crystal  space group  system  functional  computed band gap [eV]  lab value
KO3Br  R3m  -  GGA-PBE  3.68  -
t-zirconium oxide  -  5 GPa  GGA-PBE  4.04  ZrO2 (tetragonal, P42/nmc) at ambient pressure: band gap = 5.8 eV
ScYGaN₃  P3m1  -  GW (G0W0 from PBE)  1.53  -
zinc-blende aluminium phosphide  -  -  GW (G0W0 from PBE)  2.31  band gap = 2.52 eV (0 K, indirect)
Li3In2  R-3m  +4.5% shear strain between [1-100] and [0001]  DFT-LDA  0.00  -
beta-cristobalite SiO2  I-42d  -  GW (G0W0 from PBE)  8.94  SiO2 (amorphous, fused silica): band gap = 9.0 eV (298 K)
3C-silicon carbide  -  ε_[110] = -1%, uniaxial  GW (G0W0 from PBE)  2.12  unstrained SiC (3C, F-43m): band gap = 2.39 eV (298 K)
LiGaSb  P63mc  on the lattice of LiGaGe  r²SCAN  0.00  -